First-principles data

reaction Co(iPr-amd)2(g) + Si2H6(g) → CoSi2(s) + 2 CH3CCH(g) + 4 CH3CN(g) + C2H4(g) + 8 H2(g), iPr-amd: N,N'-diisopropylacetamidinate; r2SCAN+rVV10//rev-vdW-DF2 (remark: this method missed its lab check, putting depositions too far uphill); electronic reaction energy ΔEr: 10.24 eV; Gibbs free energy of reaction at 200 °C and 1 bar partial pressure of each gas: -0.49 eV; Gibbs free energy of reaction at 300 °C and 1 bar partial pressure of each gas: -2.35 eV; Gibbs free energy of reaction at 400 °C and 1 bar partial pressure of each gas: -4.22 eV
reaction Ru(acac)3(g) + SiH4(g) → RuSi(s) + 3 CH3CHO(g) + 3 C2H4(g) + 3 CO(g) + 1/2 H2(g), acac: acetylacetonate; RPBE//rev-vdW-DF2 (remark: this method missed its lab check, putting depositions too far uphill); electronic reaction energy ΔEr: 2.36 eV; Gibbs free energy of reaction at 200 °C and 1 bar partial pressure of each gas: -3.98 eV; Gibbs free energy of reaction at 300 °C and 1 bar partial pressure of each gas: -5.20 eV; Gibbs free energy of reaction at 400 °C and 1 bar partial pressure of each gas: -6.41 eV